Task: estimate the r²SCAN result for AlB2-type CrB2 in P6/mmm.
Answer: net magnetic moment μ 0.7 μ_B/atom

Task: estimate the r2SCAN+rVV10 result for ordered W0.5Mo0.5Se0.25Te1.75 in P3m1 (+1% strain applied along the [1-100] axis).
Answer: theoretical electronic band gap 0.4 eV